Computed values

| compound | space group | case | functional | remark | volume per atom [A^3/atom] |
|---|---|---|---|---|---|
| cubic Sb2CuSn | Fm-3m, no. 225 | - | PBE | - | 25 |
| trigonal ordered GaTe0.25Se0.75 | P-3m1, no. 164 | 0% unlike-species pairs, P-3m1 ordering | rev-vdW-DF2 | - | 26 |
| TiSn3O6 | P4/mmm | - | PBEsol | - | 13 |
| monoclinic ordered Mg0.375Zn0.625O | Pm, no. 6 | 46% unlike-species pairs, Pm ordering | SevenNet-l3i5 (machine-learned potential) | - | 12 |
| tetragonal Cu2CaSnSe4 | I-42m, no. 121 | - | PBE+D3(BJ) | - | 26 |
| rhombohedral ordered ZnS0.5Se0.5 | R-3m, no. 166 | - | PBE | - | 18 |
| monoclinic IrPtNi6Si8 | Pm, no. 6 | -1.2% equibiaxial strain in (001) | PBEsol | - | 12 |
| hexagonal ordered W0.75Mo0.25Se2 | P-6m2, no. 187 | - | GFN1-xTB (tight binding) | doubtful: it relaxed to a cell whose proportions differ from the given one's by over 8% | 19 |